Relaxed structures from a DFT study of these cases:
- the reaction C4H9S* → C4H9* + S* at a full inhibitor layer of butanethiol (bound by BuSH → C4H9S* + ½ H2; 5.4 per nm²) on bare Pt(111)
- the reaction C4H9S* → C4H8 + SH* at a full inhibitor layer of butanethiol (bound by BuSH → C4H9S* + ½ H2; 5.4 per nm²) on bare Pt(111)

They can include metastable forms and reference structures, such as a clean host or a free molecule. Learned potentials proposed many of the starting structures, and made any amorphous part.

A slab (C36H81Pt100S9), relaxed in r2SCAN+rVV10 with the first 50 atoms held:
226
Lattice="13.878 0 0 -6.939 12.0187 0 0 0 30" pbc="T T F"
Pt 0 1.602 6
Pt 2.776 1.602 6
Pt 5.551 1.602 6
Pt 8.327 1.602 6
Pt 11.102 1.602 6
Pt -1.388 4.006 6
Pt 1.388 4.006 6
Pt 4.163 4.006 6
Pt 6.939 4.006 6
Pt 9.715 4.006 6
Pt -2.776 6.41 6
Pt 0 6.41 6
Pt 2.776 6.41 6
Pt 5.551 6.41 6
Pt 8.327 6.41 6
Pt -4.163 8.814 6
Pt -1.388 8.814 6
Pt 1.388 8.814 6
Pt 4.163 8.814 6
Pt 6.939 8.814 6
Pt -5.551 11.217 6
Pt -2.776 11.217 6
Pt 0 11.217 6
Pt 2.776 11.217 6
Pt 5.551 11.217 6
Pt 1.388 0.801 8.266
Pt 4.163 0.801 8.266
Pt 6.939 0.801 8.266
Pt 9.715 0.801 8.266
Pt 12.49 0.801 8.266
Pt 0 3.205 8.266
Pt 2.776 3.205 8.266
Pt 5.551 3.205 8.266
Pt 8.327 3.205 8.266
Pt 11.102 3.205 8.266
Pt -1.388 5.609 8.266
Pt 1.388 5.609 8.266
Pt 4.163 5.609 8.266
Pt 6.939 5.609 8.266
Pt 9.715 5.609 8.266
Pt -2.776 8.012 8.266
Pt 0 8.012 8.266
Pt 2.776 8.012 8.266
Pt 5.551 8.012 8.266
Pt 8.327 8.012 8.266
Pt -4.163 10.416 8.266
Pt -1.388 10.416 8.266
Pt 1.388 10.416 8.266
Pt 4.163 10.416 8.266
Pt 6.939 10.416 8.266
Pt 2.783 0.002 10.493
Pt -1.356 2.367 10.467
Pt 4.164 2.387 10.475
Pt -2.757 4.799 10.492
Pt 0.045 4.78 10.468
Pt 2.79 4.809 10.511
Pt 5.575 4.81 10.496
Pt 8.341 4.78 10.509
Pt -4.156 7.199 10.489
Pt 1.44 7.203 10.47
Pt 6.913 7.218 10.523
Pt -0.001 9.57 10.491
Pt 8.314 9.585 10.509
Pt -1.374 11.969 10.497
Pt 1.376 11.972 10.547
Pt 4.169 11.975 10.519
Pt 6.933 12.003 10.506
Pt 7.001 2.401 10.551
Pt 9.718 2.417 10.556
Pt -1.421 7.232 10.58
Pt -2.811 9.618 10.61
Pt 2.851 9.63 10.584
Pt 1.419 2.396 10.68
Pt 4.193 7.211 10.685
Pt 5.58 9.607 10.735
Pt 5.583 1.568 12.669
Pt 11.125 1.579 12.695
Pt -1.309 3.949 12.681
Pt 4.179 3.949 12.7
Pt 0.055 6.347 12.703
Pt 8.358 6.309 12.673
Pt 1.438 8.741 12.699
Pt -5.536 11.186 12.702
Pt -4.071 8.769 12.832
Pt -0.038 11.095 12.839
Pt -2.807 11.182 12.847
Pt 0.064 1.6 12.88
Pt 2.789 1.595 12.941
Pt 8.323 1.558 12.894
Pt 6.963 3.908 12.857
Pt 9.797 3.917 12.913
Pt -2.663 6.342 12.859
Pt 2.857 6.4 12.899
Pt 5.583 6.389 12.943
Pt -1.33 8.664 12.925
Pt 2.786 11.157 12.926
Pt 1.431 3.935 12.953
Pt 6.938 8.832 12.956
Pt 5.576 11.154 12.978
Pt 4.178 8.789 13.124
S 8.441 8.18 14.545
S 12.837 0.695 14.628
S 1.7 5.454 14.649
S 8.768 0.268 14.719
S 3.501 0.371 14.731
S 6.025 4.9 14.67
S 10.42 5.244 14.696
S -0.838 9.938 14.754
H 5.808 1.043 15.121
H 0.967 8.356 15.079
H -1.725 3.633 15.311
S 3.792 8.792 15.349
H 10.237 2.012 15.528
H 3.522 4.121 15.539
H -1.256 5.309 15.644
C 4.871 1.186 15.668
H 4.634 2.254 15.657
C -2.074 4.586 15.722
C 0.526 9.152 15.688
H -4.399 10.085 15.654
H -6.215 11.429 15.693
H 8.113 4.485 15.765
H 5.864 7.665 15.847
H 1.288 9.922 15.824
C 9.862 1.078 15.946
C 0.147 0.287 15.981
H 0.828 1.141 16.031
C 2.878 4.897 15.953
C 7.269 5.128 16.015
H 7.621 6.162 16.01
C -4.921 9.194 16.007
H 6.011 9.413 16.025
H 10.7 0.393 16.084
H 3.486 5.787 16.153
C 5.362 8.558 16.228
H -3.165 7.994 16.315
H 8.043 9.478 16.533
H -0.652 7.772 16.843
C -4.047 8.313 16.884
H 1.635 3.475 16.982
C 0.039 8.606 17.02
C 4.972 0.658 17.091
H 8.214 1.89 17.087
C 11.295 4.45 17.148
H 9.281 7.399 17.139
H -1.584 11.649 17.076
H 6.168 3.723 17.202
H 10.483 3.715 17.171
C 2.111 4.444 17.18
H 5.682 11.226 17.212
C 13.234 0.115 17.268
C 9.102 1.266 17.253
C 6.618 4.717 17.325
H 1.792 7.399 17.306
H 1.019 11.464 17.318
H 12.528 0.949 17.366
H 1.295 5.149 17.379
H -3.024 5.401 17.472
H -3.959 11.984 17.493
H 5.737 1.263 17.597
H 5.789 5.395 17.563
H -0.526 9.374 17.564
H 3.189 1.683 17.723
C 5.064 8.417 17.714
H -1.01 3.12 17.787
C 3.674 0.714 17.887
H 9.754 1.829 17.935
H 4.431 7.534 17.87
C 1.218 8.14 17.872
H -2.909 9.816 17.913
H 2.646 11.315 17.949
C 1.769 11.975 17.928
H 1.899 8.984 18.02
C -1.492 4.043 18.131
H -0.709 4.808 18.125
H 6.975 7.523 18.12
H 4.472 9.275 18.061
H 3.851 3.704 18.226
H 8.452 4.037 18.219
C -3.616 9.019 18.166
C 2.994 4.357 18.423
H -5.996 11.268 18.447
C 0.232 0.079 18.514
H 0.839 0.991 18.546
C 7.601 4.67 18.491
H 6.893 9.23 18.503
H 3.414 5.351 18.625
C 6.328 8.293 18.557
H -4.482 9.51 18.625
H 8.014 5.669 18.672
H -2.141 7.531 18.729
H 0.15 6.7 19.102
C 0.8 7.572 19.22
C -2.995 8.054 19.166
C 8.171 0.154 19.338
H 7.276 0.781 19.334
C 3.897 0.488 19.375
H 1.809 2.869 19.465
C -2.027 3.865 19.545
H -3.723 7.298 19.474
H 6.583 3.117 19.604
H 11.089 3.081 19.583
C 2.228 3.864 19.642
H -2.518 11.564 19.553
H 4.506 1.289 19.804
C 6.95 4.135 19.76
H 1.668 7.261 19.807
H 0.247 8.311 19.807
H 5.727 11.077 19.767
H 0.964 11.219 19.799
C 6.341 11.981 19.785
H 2.954 0.454 19.925
H 12.606 0.817 19.885
H 1.396 4.533 19.876
H -2.49 4.789 19.903
H 8.912 0.64 19.979
C 6.029 7.955 20.01
H 6.095 4.749 20.053
H 5.473 7.016 20.082
H -2.646 8.569 20.064
H -1.234 3.594 20.245
H 2.869 3.801 20.524
H 5.418 8.732 20.477
H 7.65 4.113 20.596
H 6.943 7.849 20.599
H 6.969 11.943 20.678

A slab (C32H73Pt100S9), relaxed in r2SCAN+rVV10 with the first 50 atoms held:
214
Lattice="13.878 0 0 -6.939 12.0187 0 0 0 30" pbc="T T F"
Pt 0 1.602 6
Pt 2.776 1.602 6
Pt 5.551 1.602 6
Pt 8.327 1.602 6
Pt 11.102 1.602 6
Pt -1.388 4.006 6
Pt 1.388 4.006 6
Pt 4.163 4.006 6
Pt 6.939 4.006 6
Pt 9.715 4.006 6
Pt -2.776 6.41 6
Pt 0 6.41 6
Pt 2.776 6.41 6
Pt 5.551 6.41 6
Pt 8.327 6.41 6
Pt -4.163 8.814 6
Pt -1.388 8.814 6
Pt 1.388 8.814 6
Pt 4.163 8.814 6
Pt 6.939 8.814 6
Pt -5.551 11.217 6
Pt -2.776 11.217 6
Pt 0 11.217 6
Pt 2.776 11.217 6
Pt 5.551 11.217 6
Pt 1.388 0.801 8.266
Pt 4.163 0.801 8.266
Pt 6.939 0.801 8.266
Pt 9.715 0.801 8.266
Pt 12.49 0.801 8.266
Pt 0 3.205 8.266
Pt 2.776 3.205 8.266
Pt 5.551 3.205 8.266
Pt 8.327 3.205 8.266
Pt 11.102 3.205 8.266
Pt -1.388 5.609 8.266
Pt 1.388 5.609 8.266
Pt 4.163 5.609 8.266
Pt 6.939 5.609 8.266
Pt 9.715 5.609 8.266
Pt -2.776 8.012 8.266
Pt 0 8.012 8.266
Pt 2.776 8.012 8.266
Pt 5.551 8.012 8.266
Pt 8.327 8.012 8.266
Pt -4.163 10.416 8.266
Pt -1.388 10.416 8.266
Pt 1.388 10.416 8.266
Pt 4.163 10.416 8.266
Pt 6.939 10.416 8.266
Pt 8.354 -0.001 10.483
Pt -1.349 2.363 10.466
Pt 4.141 2.391 10.473
Pt 6.991 2.419 10.535
Pt -2.764 4.797 10.494
Pt 0.051 4.779 10.459
Pt 2.785 4.822 10.509
Pt 5.567 4.822 10.495
Pt 8.334 4.8 10.515
Pt -4.161 7.21 10.492
Pt -1.43 7.21 10.533
Pt 1.451 7.23 10.496
Pt 6.913 7.233 10.531
Pt 0.006 9.569 10.489
Pt 8.318 9.59 10.507
Pt -4.16 12.005 10.512
Pt -1.403 11.987 10.464
Pt 4.168 11.955 10.521
Pt 6.929 11.994 10.514
Pt 9.719 2.437 10.565
Pt 2.797 9.599 10.643
Pt 1.413 2.384 10.688
Pt 4.193 7.22 10.71
Pt -2.774 9.611 10.669
Pt 5.556 9.608 10.74
Pt 0.03 6.365 12.635
Pt 5.573 1.594 12.659
Pt 11.125 1.582 12.694
Pt -1.309 3.952 12.668
Pt 4.172 3.953 12.693
Pt 8.363 6.313 12.694
Pt -5.537 11.183 12.712
Pt -0.047 11.213 12.669
Pt 6.961 3.93 12.848
Pt -2.661 6.373 12.84
Pt -4.104 8.77 12.847
Pt 0.07 1.596 12.906
Pt 8.321 1.591 12.89
Pt 1.429 3.936 12.946
Pt 9.808 3.917 12.922
Pt 2.833 6.409 12.917
Pt 5.563 6.403 12.949
Pt -1.382 8.808 12.942
Pt 1.409 8.82 12.865
Pt -2.769 11.165 12.937
Pt 2.763 11.195 12.895
Pt 2.798 1.578 12.951
Pt 6.894 8.857 12.957
Pt 5.546 11.181 12.985
Pt 4.145 8.807 13.173
S 8.385 8.143 14.534
S 8.62 0.172 14.657
S 12.838 0.69 14.661
S 6.03 4.909 14.668
S 10.46 5.245 14.685
S 1.706 5.431 14.661
S 3.5 0.371 14.753
S 0.044 8.828 14.754
H 5.754 1.223 15.102
H 0.107 7.52 15.132
H -1.537 3.753 15.158
S 3.741 8.872 15.398
H 3.557 4.118 15.492
H 10.126 1.795 15.59
H -6.302 11.251 15.629
C 4.832 1.229 15.693
C -2.011 4.593 15.68
H 8.18 4.573 15.677
H -1.282 5.407 15.736
H -4.468 10.048 15.657
H 4.493 2.266 15.777
H 5.674 7.499 15.807
H -2.963 8.024 15.783
C 9.755 0.832 15.943
C 2.904 4.868 15.936
C 0.126 0.129 15.977
H 10.585 0.124 15.985
C 7.29 5.114 15.999
C -4.817 9.071 15.997
H 0.865 0.93 16.075
H 7.551 6.171 16.086
H 6.025 9.2 16.095
H 3.496 5.762 16.159
C 5.28 8.415 16.253
C -3.691 8.23 16.577
H 8.234 9.187 16.703
H 1.658 3.417 16.915
H -4.089 7.26 16.899
H 10.667 3.353 16.958
H -1.438 11.638 16.958
C 5.031 0.604 17.064
H 6.324 3.525 17.063
C 11.358 4.197 17.055
H 8.107 1.49 17.173
C 2.163 4.361 17.158
H 1.129 10.995 17.18
H 5.619 11.072 17.159
C 9.029 0.903 17.277
C 6.709 4.53 17.276
C 6.282 11.939 17.264
H 12.564 0.784 17.433
H 1.375 5.074 17.426
H -2.531 9.841 17.378
H 10.779 5.023 17.485
H -3.831 11.748 17.476
H 5.76 1.231 17.596
H -0.774 3.039 17.552
H 5.847 5.123 17.604
H -1.159 7.748 17.569
C 4.994 8.211 17.734
C -2.979 8.911 17.739
H 3.194 1.44 17.802
C 3.756 0.503 17.896
H 4.319 7.354 17.853
H 2.715 10.973 17.907
C 1.783 11.548 17.864
H 9.665 1.458 17.98
C -1.388 3.826 18.007
H 8.608 3.88 18.039
H 6.884 7.229 18.03
H 3.901 3.489 18.098
H -0.73 4.692 18.129
H 4.454 9.077 18.138
C -1.893 8.022 18.333
H -6.003 10.931 18.314
C 3.083 4.169 18.361
C 7.736 4.434 18.401
C 6.268 7.978 18.54
H -3.703 9.191 18.514
C -6.692 11.768 18.48
H 0.88 0.639 18.579
H 3.554 5.128 18.603
H 6.862 8.899 18.552
H 8.097 5.436 18.661
H -2.317 7.097 18.734
H -1.358 8.524 19.142
H 7.14 0.145 19.217
C 1.153 11.628 19.246
H 11.342 2.487 19.271
C 4.033 0.209 19.362
H 1.866 2.677 19.364
H 6.86 2.722 19.395
C -1.902 3.373 19.366
H -2.329 11.306 19.475
C 2.335 3.642 19.578
C 7.167 3.744 19.633
H 0.96 10.634 19.655
H 5.754 10.666 19.68
H 4.611 1.018 19.82
H 11.376 4.156 19.837
C 6.394 11.549 19.761
H 3.108 0.097 19.931
H 8.745 0.137 19.947
H 1.542 4.332 19.876
H 12.686 0.386 19.968
H -1.082 3.125 20.044
H 6.288 4.273 20.012
H 5.425 6.591 19.973
C 5.988 7.528 19.967
H 3.001 3.505 20.433
H 7.9 3.69 20.44
H 6.91 7.368 20.53
H 5.393 8.271 20.504
H 7.049 11.408 20.622
